N₂H₄* decomposition to 2 NH₂* on the (321) surface of molybdenum already carrying 2.4 cyclopentadienyl (Cp) groups per square nanometer, slab area 1.67 × 10⁻¹⁴ cm² per cell by optB88-vdW//rev-vdW-DF2 (remark: the same calculation in rev-vdW-DF2 missed its lab check on clean surfaces' barriers; the layer rearranges into a lower form than its reference; the layer has a lower arrangement that the search missed) → reverse activation barrier from the separately adsorbed products 3.52 eV
pristine NiSi(010) in the Pnma setting with b as the smallest lattice parameter, Cl atom (bonded to Ge, and to Si of the surface) of intact adsorbed GeCl4, at a coverage of 0.89/nm² by r²SCAN ΔSCF on r²SCAN+rVV10 geometries (remark: not checked against measurements; the thin slab distorts; the surface is metastable, as it has a lower form; partly dissociated, with a bond stretched by over 18%; at best metastable, as a reacted form is lower) → core-level Cl 2p3/2 binding-energy shift (relative to Cl bonded to Ge in gaseous GeCl4, after adding the adsorbate-free surface's work function) -2.67 eV, initial-state part of the Cl 2p3/2 shift (relative to Cl bonded to Ge in gaseous GeCl4, after adding the adsorbate-free surface's work function) 0.21 eV, final-state (screening) part of the Cl 2p3/2 shift (relative to Cl bonded to Ge in gaseous GeCl4, after adding the adsorbate-free surface's work function) -2.88 eV
CH₃CH(CH₃)NCH adsorbate on NiAl(100), Al-terminated by r²SCAN+rVV10//rev-vdW-DF2 (remark: the same calculation in rev-vdW-DF2 missed its lab check) → formation energy (against CH4(g), NH3(g) and H2(g)) 2.01 eV
wurtzite AlN, complex of beryllium at the aluminum position and the nitrogen vacancy (BeAl–VN), charge +1, spin 1/2, about Cs symmetry, nucleus: Al with 4 N at 1.88 to 1.91 Å, 3.11 Å from the atom with the most spin by DD-PBE0 on HSE06 geometries → quadrupole coupling eQVzz/h of ²⁷Al -2.72 MHz, net spin on the atom (in its Voronoi cell) 0.005 electrons